First-principles data

| formula | system | theory | remark | result |
|---|---|---|---|---|
| free-standing (112) slab of tetragonal (P42/nmc) HfO₂ with 12 cation layers | indexed on a 3.6 × 3.6 × 5.2 Å cell, bare, held to its symmetry | one-shot HSE06 on r²SCAN+rVV10 orbitals and geometries | not checked against measurements; keeps its phase only while its symmetry is held; the k-mesh can miss a band edge | mean IE of the two faces 6.36 eV; mean electron affinity of the two faces 1.23 eV; theoretical bandgap (counting any surface states) 5.1 eV |
| isolated slab with 6 metal-atom layers built from bulk P21/c Hf₀.₅Zr₀.₅O₂ in the (001) orientation | Hf and Zr in alternate planes, with 2 × (O added as a peroxide) on each face per 27 Å² cell | r²SCAN+rVV10 | not checked against measurements; the k-mesh can miss a band edge | depth of the valence band maximum below the higher of the two surface vacuum levels 7.60 eV; lower of the two faces' vacuum levels minus the valence band edge energy 7.57 eV; depth of the conduction band minimum below the higher of the two surface vacuum levels 4.36 eV; electron affinity (E_vac − E_C), lower-E_vac surface 4.33 eV; theoretical bandgap (counting any surface states) 3.2 eV |
| isolated slab with 4 metal-atom layers built from bulk ferroelectric Pca21 ZrO₂ in the (011) orientation | polar axis c, with 3 H2O taken up on each face and 1 × (H⁺ taken off on the positive face and H⁺ added on the negative face) per 38 Å² cell | HSE06 on r²SCAN+rVV10 geometries | this method missed its lab check; some molecules are loosely bound and turn easily; sensitive to the arrangement of H; the k-mesh can miss a band edge | bulk-based ionization potential (IP) of the positive polar face 7.58 eV; IP (bulk VBM, P⁻ surface) 7.48 eV |